Simulation summary

Compound, Case, Theory, Remark, Core-level C 1s binding-energy shift (relative to C bonded to 3 H and N in gaseous MeNHNH2) [eV], Initial-state part of the C 1s shift (relative to C bonded to 3 H and N in gaseous MeNHNH2) [eV], Final-state (screening) part of the C 1s shift (relative to C bonded to 3 H and N in gaseous MeNHNH2) [eV]
"SiO₂(101) (α-cristobalite, single SiOH: 4.9 nm⁻²)", "C atom (in a molecule with no bond to the surface; bonded to 3 H and N) of intact adsorbed MeNHNH2, coverage 0.61 per nm²", r²SCAN ΔSCF on r²SCAN+rVV10 geometries, not checked against measurements, 0.31, 1.05, -0.74